Formula; Space group; Case; Functional; Remark; Result
Si2Cl6 adsorbed on Si-terminated TaSi2(10-12) precovered with 15.7 F per nm²; -; A = 1.53 nm²; rev-vdW-DF2; "the surface itself rearranges; the layer rearranges into a lower form than its reference; the layer has a lower arrangement that the search missed; the search may have missed a lower arrangement of the layer; may include a further rebuilding of the surface"; "net Bader charge on the adsorbate 0.04 e; work function change on adsorption -0.07 eV; highest harmonic wavenumber of the adsorbate 595 cm-1"
wurtzite GaN; P63mc; nearest-neighbor Sc_Ga–Mn_Ga pair, charge +2, spin 1, about Cs symmetry, nucleus: Sc with 4 N at 2.04 to 2.14 Å, part of the defect, 3.18 Å from the atom with the most spin; HSE06 hybrid DFT; -; "net spin on the atom (in its Voronoi cell) 0.009 electrons; net s spin on the atom (in its PAW sphere) 0.002 electrons; net p spin on the atom (in its PAW sphere) 0.001 electrons; net d spin on the atom (in its PAW sphere) 0.008 electrons"
CoCp2 adsorbed on chlorinated rutile TiO2(110), with 2.6 terminal Cl and 2.6 bridging Cl per nm²; -; molecular adsorbate, areal density 0.87 nm⁻²; r2SCAN+rVV10; "not checked against measurements; a self-trapped state could be lower; the gap nearly closes, so it's sensitive to the cell and method; depends on the slab's thickness"; adsorption energy (negative if bound) -2.19 eV
interstitial O near the interface of HfO2 on Si(001); -; 0.7 Å into the Si from interface 1, the upper (001) face of Si against HfO2, bonded to 2 Hf + 1 Si at charge 0, bonded to 3 Hf at charge -2; HSE06 hybrid DFT; "one site in one model; one charge is only metastable; includes a wider rearrangement of the stack; the defect moves or rebonds away from this site; not converged with the cell's size; its depth differs with its charge; this method missed its lab check; includes rebonding"; mass-weighted displacement ΔQ between the charge states (0/-2) 22.4 amu^½ Å
surface reaction Al(CH3)2Cl* + ZrI4* → Al(CH3)2ClI* + ZrI3* on Al-terminated D0_23-ZrAl3(110); -; -; r2SCAN+rVV10//rev-vdW-DF2; "the same calculation in rev-vdW-DF2 missed its lab check; only an estimate, as no saddle converged"; activation barrier from the separately adsorbed reactants 1.22 eV
α-cristobalite SiO2(101) slab with single (Q3) silanols at a coverage of 4.9 nm⁻²; -; "surface O atom (bonded to Si, and to Ni of the adsorbate; 0.2 Å below the adsorbate-free surface's top heavy atom) beside the adsorbed product of the step O-Ni(acac)* + N2H4 → O-Ni(NHNH2)* + Hacac (earlier: Ni(acac)2 binds at O-H and loses acac as Hacac), adsorption density 0.61 nm⁻²"; r2SCAN+rVV10; the product may have lower forms; "bond length O-Si 1.57 Å; bond length O-Ni (to the adsorbate) 1.83 Å"
In-Ga-Zn oxide (amorphous, 1:3:2 metal atomic ratio); -; "O atom (bonded to 2 Ga and 1 Zn; 2.56 Å from the defect) at an O vacancy with one H 3.9 Å away (charge -1; as H on metal; the missing O was bonded to 1 Ga and 3 Zn; the metals nearest to the vacant site are Ga at 1.6 Å, Zn at 1.6 Å, Ga at 2.0 Å, Ga at 3.2 Å and Ga at 3.3 Å)"; HSE06 on r2SCAN geometries; "such values missed their lab check; a learned potential made the glass; it may ionize in a larger cell; metals trap two of the electrons, and in HSE06 such forms are almost never as stable as charge +1"; quadrupole coupling C_Q of ¹⁷O 4.26 MHz
zincblende ZnS; F-43m; nearest-neighbor Na_Zn–Al_Zn pair, most stable geometry for each charge state; DD-r2SCAN; not checked against measurements; "relaxation volume (charge 0) 12.0 Å³; slope of the formation energy with tensile biaxial strain in the (001) plane (charge 0, minimum over orientations) -56 meV/%; slope of the formation energy with tensile biaxial strain in the (001) plane (charge 0, maximum over orientations) -44 meV/%; slope of the formation energy with tensile strain under uniaxial stress along [110] (charge 0, minimum over orientations) -33 meV/%; slope of the formation energy with tensile strain under uniaxial stress along [110] (charge 0, maximum over orientations) -21 meV/%"
breakup of surface-bound TiBr4 into surface-bound TiBr3 and Br fragments on (021)-oriented, Si-terminated C49 TiSi2 (crystal axes chosen so that a < c < b); -; -; optB88-vdW//rev-vdW-DF2; "the same calculation in rev-vdW-DF2 missed its lab check; an adsorbed state has a lower form, perhaps behind a barrier; DFT didn't follow the whole path"; activation barrier from the adsorbed reactant 0.07 eV
β-Ga2O3; C2/m; nearest-neighbor Zn_Ga–In_Ga pair, charge 0, spin 1/2, on the Ga site with 4 O at a mean 1.84 Å and the Ga site with 6 O at a mean 2.00 Å, about Cs symmetry, nucleus: Ga with 4 O at 1.83 to 1.87 Å, 4.44 Å from the atom with the most spin, mean of 2 alike; PBEsol on HSE06 geometries; the isotropic part lacks core polarization; "isotropic ⁶⁹Ga hyperfine coupling a -6.87 MHz; axial ⁶⁹Ga hyperfine coupling b (A∥ = a + 2b) 0.59 MHz"
O vacancy near the interface of SiO2 on 4H-SiC, polar (0001)/(000-1) faces; -; 1.2 Å into the amorphous SiO2 from interface 2, the C face, (000-1), of 4H-SiC against SiO2, total charge 0, reaction: Si-Si + H2O → Si-OH + H-Si; r2SCAN+rVV10; "one path at one site in one model; the top is that of the reactants' approach, before the bond breaks; the bond breaks after this top; not checked against measurements"; energy of the transition state relative to the neutral site alone and H2O in the gas -0.65 eV
orthorhombic Cu3Al; Pmmn; isolated 0.63 nm thick (100) slab, a shorter than b, 3 atomic layers, 300 K, current along [010]; PBEsol on rescaled r2SCAN geometries; not checked against measurements; "ballistic conductance per width 9.14 G₀/nm; ballistic conductance per cross-sectional area 1.13 ×10¹⁵ S/m²; ratio to the bulk's ballistic conductance per area 1.18; ratio to the bulk's conductivity (at the same constant relaxation time) 1.16"
ZrO2 (polar orthorhombic, No. 29) doped with La and Nb on 6.25% and 6.25% of the cation sites respectively; -; biaxially strained (-2%) (001) film, single Zr28La2Nb2O64 SQS, coherent polarization reversal through the tetragonal structure; r2SCAN+rVV10; "this method missed its lab check; real films switch at far lower fields"; "intrinsic coercive field from the path's steepest slope (forward) 7.6 MV/cm; intrinsic coercive field from the path's steepest slope (backward) 7.9 MV/cm"
a-In-Ga-O (cation ratio In:Ga = 2:1); -; "In atom (bonded to 6 O; 3.24 Å from the defect) at an O vacancy holding one H (charge +1; as H on metal; the missing O was bonded to 2 In and 1 Ga; nearest metals In at 1.9 Å, Ga at 2.0 Å, In at 2.5 Å, In at 3.4 Å and In at 3.4 Å)"; HSE06 on r2SCAN geometries; "such values missed their lab check, which had only other elements; a learned potential made the glass"; quadrupole coupling C_Q of ¹¹⁵In -59 MHz
Mg on Hf's site in a stack of monoclinic HfO2(010) between TiN(001) electrodes with 7.5 more O per nm²; -; 3.1 angstrom from the electrode's outer atomic plane at interface no. 1, inside monoclinic HfO2, bonding partners 7 O, 9.4×10¹³ per square centimetre; GGA-PBEsol; "one site in one model; includes a wider rearrangement of the stack; only its sign was checked against measurements"; shift of the electron barrier (positive if the effective work function rises) 0.28 eV
O vacancy with added H near the interface of Al2O3 on GaAs(001) terminated by Ga; -; 0.1 Å into the amorphous Al2O3 from interface 1, the upper cation-terminated (001) face of GaAs against Al2O3; HSE06 hybrid DFT; "one site in one model; includes a wider rearrangement of the stack; not checked against measurements"; "binding energy (positive if bound) relative to a free H atom (charge +1 before and after) 2.15 eV; binding energy (positive if bound) relative to a free H atom (charge 0 before and after) 1.59 eV"
single W adatom on the Ru_0.75Au_0.25 top layer of Ru(0001); -; -; transition-state theory on PBEsol with r2SCAN+rVV10's prefactor; "not checked against measurements; the added element's arrangement is assumed"; "rate per path of hopping in the easiest direction (25 °C) 1.7e-23 s⁻¹; rate per path of hopping in the easiest direction (100 °C) 2e-16 s⁻¹; rate per path of hopping in the easiest direction (250 °C) 2.2e-08 s⁻¹; rate per path of hopping in the easiest direction (400 °C) 0.00065 s⁻¹"
initially clean Ir(100) after adsorption of 3.4 O atoms per nm²; -; removal of one surface atom as IrO3(g), cell area 1.18 nm²; RPBE//r2SCAN+rVV10; "not checked against measurements; an upper bound"; removal energy (at the easiest site found, with any ligands taken from the surface) 4.56 eV
gaseous Mn2(CO)10; -; name: dimanganese decacarbonyl; ωB97M-V//ωB97X-D3(BJ); "far from the other functionals; the double hybrid and the other functionals disagree"; adiabatic ionization energy 7.48 eV
hydroxylated α-Al2O3(1-102) surface with 4.1 terminal and 4.1 bridging OH groups per nm²; -; "C atom (bonded to H and 2 C; one of 5 alike) of intact adsorbed aniline, adsorption density 0.82 nm⁻²"; r2SCAN ΔSCF on r2SCAN+rVV10 geometries; not checked against measurements; "core-level C 1s binding-energy shift (relative to C bonded to H and 2 C in gaseous aniline, a mean over 5 such atoms) -0.22 eV; initial-state part of the C 1s shift (relative to C bonded to H and 2 C in gaseous aniline, a mean over 5 such atoms) 0.68 eV; final-state (screening) part of the C 1s shift (relative to C bonded to H and 2 C in gaseous aniline, a mean over 5 such atoms) -0.90 eV"
monoclinic HfO2; P21/c; nearest-neighbor N_i–Ta_Hf pair, most stable geometry for each charge state; HSE06 hybrid DFT; "the pair may not be bound; not checked against measurements"; "transition level above valence band (+2/0) 2.18 eV; pressure coefficient of the transition level's height above the valence band (+2/0) 15 meV/GPa; pressure coefficient of the transition level's depth below the conduction band (+2/0) -15 meV/GPa"
In-Ga-Zn oxide (amorphous, 5:1:3 metal atomic ratio); -; "In atom (with a share of the trapped electrons; neighbours O at 2.12, 2.14 and 2.16 Å; nearest metal Zn at 2.54 Å; 2.86 Å from the defect) at interstitial H (charge -1; as a hydroxyl; nearest metals Zn at 2.3 Å, In at 2.6 Å, Ga at 2.8 Å, In at 2.9 Å and Zn at 3.0 Å)"; r2SCAN meta-GGA; "not checked against measurements; a learned potential made the glass; it may ionize in a larger cell; metals trap two of the electrons, and in HSE06 such forms are almost never as stable as charge +1; without the cell's charged background, about 0.2 eV higher per unit of positive charge; with the core hole its sign may differ"; "initial-state In 1s binding-energy shift (relative to its element's mean in the defect-free film) 0.05 eV; initial-state In 1s binding-energy shift (relative to the same atom without the defect) 0.14 eV"
non-crystalline In2O3; -; "O atom (bonded to 4 In; 3.56 Å from the defect) at an O vacancy (charge 0; the missing O was bonded to 4 In; nearest metals In at 2.0 Å, In at 2.2 Å, In at 2.5 Å, In at 2.5 Å and In at 3.4 Å)"; r2SCAN meta-GGA; "such values missed their lab check; a learned potential made the glass; it may ionize in a larger cell"; "quadrupole coupling C_Q of ¹⁷O -3.25 MHz; field-gradient asymmetry η 0.89"
a-Ga-Zn-O (cation ratio Ga:Zn = 1:2); -; "O atom (bonded to 1 Ga and 2 Zn; 3.79 Å from the defect) at an O vacancy (charge +2; the missing O was bonded to 1 Ga and 2 Zn; nearest metals Zn at 1.9 Å, Ga at 2.2 Å, Zn at 2.6 Å, Ga at 3.2 Å and Ga at 3.9 Å)"; HSE06 on r2SCAN geometries; "such values missed their lab check; a learned potential made the glass; includes a lasting rearrangement of the glass; the sign means little, as η is near 1"; quadrupole coupling C_Q of ¹⁷O 4.84 MHz
Cr at the (530)[001] Σ17 symmetric tilt GB in bcc Mo; -; solute on the Mo site 3.6 Å away from the interface plane, boundary area of 0.87 nm² per solute atom; r2SCAN meta-GGA; this method missed its lab check; segregation energy from a substitutional site in bulk Mo (negative if bound) -0.10 eV
rhombohedral LaAlO3; -; point defect Zn_i; r2SCAN meta-GGA; -; "distance from the Zn atom to its nearest neighbour, O (charge +2) 1.91 Å; distance from the Zn atom to its nearest neighbour, O (charge +1) 1.96 Å; distance from the Zn atom to its nearest neighbour, O (charge -1) 2.12 Å"
zincblende SiGe; -; point defect Pd_Si, an ordered alloy, charge -1, spin 1/2, about C1 symmetry, nucleus: Pd with 4 Ge at 2.39 to 2.42 Å, part of the defect and with the most spin; r2SCAN on HSE06 geometries; "transition-metal guests' couplings missed their lab check; not the lowest state that a search found; the ground state is unsure; sensitive to the k-mesh; the orbital term is left out, and may be large"; "isotropic ¹⁰⁵Pd hyperfine coupling a 13.0 MHz; axial ¹⁰⁵Pd hyperfine coupling b (A∥ = a + 2b) -19.2 MHz"
SiH2Cl adsorbate on the NiSi(111) slab with mixed Ni–Si termination and a pre-existing Ni adlayer of 7.8 atoms/nm²; -; A = 1.16 nm²; optB88-vdW//rev-vdW-DF2; "the same calculation in rev-vdW-DF2 missed its lab check on clean surfaces; an adsorbed state may be short-lived"; "formation energy (against SiH4(g), HCl(g) and H2(g)) -2.48 eV; change in adsorption energy from the clean surface (positive if weaker) -0.66 eV"
bare CoSi2(111), ending in a Si-Co-Si trilayer; -; ordered monolayer of the carboxylic acid C13H26O2 (R-COOH → RCOO* + ½ H2, R = dodecyl), grafting density 3.28 molecules/nm², 2 per simulation cell; rev-vdW-DF2; -; "number of gauche bonds in the tails 0 per cell; mean number of bonds to the surface 2 per molecule; mean bond length from the molecule's O to the surface's Si 1.83 Å; bond length from the molecule's O to the surface's Co 2.00 Å"
cleavage of the Si–N bond by aqueous F⁻ in the SiF3-N(CH3)2 cluster model of SiCN; -; associative pathway, 3 additional explicit waters, etchant concentration 1 mol/L; DLPNO-CCSD(T)/CBS//B3LYP-D4 plus ωB97M-V/SMD solvation; this method missed its lab check; "Gibbs energy of the reactant complex relative to the separated reactants (25 °C) 42.0 kJ/mol; Gibbs energy of the first intermediate relative to the separated reactants (adduct, 25 °C) -9.5 kJ/mol; Gibbs energy of the second intermediate relative to the separated reactants (adduct, 25 °C) 22.4 kJ/mol; Gibbs energy of the third intermediate relative to the separated reactants (adduct, 25 °C) -74.9 kJ/mol; Gibbs energy of the fourth transition state relative to the separated reactants (Si-N breaks, 25 °C) -38.9 kJ/mol; Gibbs energy of the product complex relative to the separated reactants (25 °C) -73.4 kJ/mol"
cubic Ta; Im-3m; random substitution of tantalum by palladium, N_defects/N_sites = 12.0/100; GGA-PBEsol; -; "typical distance from Pd to the nearest Pd 3.12 Å; typical distance from Pd to the nearest Ta 2.76 Å; typical distance from Ta to the nearest Ta 2.78 Å"
C; Fd-3m; vanadium (V, which isn't a vacancy) on C's site, charge -1, spin 1, about Td symmetry, nucleus: V with 12 C at 1.82 to 2.57 Å, part of the defect and with the most spin; PBEsol on HSE06 geometries; -; net spin on the atom (in its Voronoi cell) 1.528 electrons